DFT results

trigonal AlGaTeSe in P3m1, No. 156 was studied in PBE+D3(BJ), where its electron effective mass equals 0.13 m_e.
The P_Te defect (site 3 of 3) in a sheet of Sb₄Se₃Te₃ (1 in 6) was studied in DFT-LDA (remark: doubtful), where its work function equals 5.30 eV.
Within DFT (PBEsol), the (11-20) surface of Sn5SeTe4 in R-3m (4.4 Å film) is found to have an ionization potential of 4.62 eV.
Within MACE-MPA-0 (machine-learned potential), monoclinic Zn₆S₂Se₃Te in Pm, No. 6 is found to have a shear modulus (Hill average) of 25.00 GPa, a Young's modulus (Hill average) of 65.15 GPa, a Poisson's ratio (Hill average) of 0.303, a longitudinal speed of sound in a polycrystal of 4.269 km/s, a transverse speed of sound in a polycrystal of 2.269 km/s and an elastic Debye temperature of 263.9 K.